## Mg4Se2IBr3 (Cm)
r2SCAN+D3(BJ) results
mean I–neighbor distance (3 nearest neighbors): 2.858 Å
mean Br–neighbor distance (3 nearest neighbors): 2.677 Å

## rhombohedral Mg$_{2}$Zn$_{3}$S$_{2}$Te$_{3}$ (11$\bar{2}$0) surface (R3m), 4.2 Å film
HSE results
theoretical E$_{g}$^dir: 3.572 eV

## Sr2Ca2SbBiO (I4mm)
GGA-PBEsol results
formation energy from the elements: -1.66 eV per atom

## monoclinic Ti$_{4}$TaNb$_{3}$C$_{8}$ (C2/m), neutral missing Ti atom (VTi) (site 2 of 2), 48-atom cell
r2SCAN+SOC results
density of electronic states g(E) within roughly 0.4 eV on either side of the Fermi level: 0.262 states/eV per atom

## monoclinic YNiAu (P2$_{1}$/c), Ag at the Au position (AgAu), 1 in 8
r2SCAN+SOC results
remark: doubtful: it includes the strain energy of another functional's geometry
substitutional energy: 0.91 eV

## orthorhombic ZrMoO$_{4}$ (100) surface (Cmmm), 6.7 Å film
PBEsol+SOC results
density of electronic states g(E) within roughly 0.2 eV on either side of the Fermi level: 0.376 states/eV per atom
highest spin magnetic moment among all atomic sites: 1.639 Bohr magnetons
highest atom-resolved orbital moment m$_{L}$ in absolute value: 0.064 Bohr magnetons

## triclinic BaMnP$_{2}$O$_{7}$ (P$\bar{1}$), neutral missing P atom (VP) (site 1 of 2), 44-atom cell
r²SCAN results
total spin moment per cell: 15 Bohr magnetons
highest spin magnetic moment among all atomic sites: 3.468 Bohr magnetons

## orthorhombic LaO$_{2}$ (Immm)
r2SCAN+rVV10 results
theoretical bandgap energy: 3.36 eV

## tetragonal Fe$_{2}$CoAl$_{4}$ (I4/mmm), neutral Al interstitial (Al$_{i}$), 28-atom cell
N12 results
remark: doubtful: the average over energy may be far from the value at the Fermi level itself, and can even change the other way
density of electronic states g(E) within roughly 0.4 eV on either side of the Fermi level: 0.622 states/eV per atom

## HfPtGe (P-62m), (10-10) surface, 11.6 Å film
HISS results
remark: doubtful: it includes the strain energy of another functional's geometry
surface energy σ: 2.46 J/m^2

## tetragonal FePt$_{2}$Ni (100) surface (I$\bar{4}$m2), 9.3 Å film
r²SCAN results
density of electronic states g(E) within roughly 0.2 eV on either side of the Fermi level: 0.794 states/eV per atom
spin polarization near the Fermi level: -53.81 %
highest spin magnetic moment among all atomic sites: 3.452 Bohr magnetons

## orthorhombic ZrTi$_{2}$MoZn$_{2}$ (Cmmm)
SevenNet-0 (machine-learned potential) results
polycrystalline transverse sound velocity: 1.403 km s⁻¹
Debye temperature (elastic): 186.0 K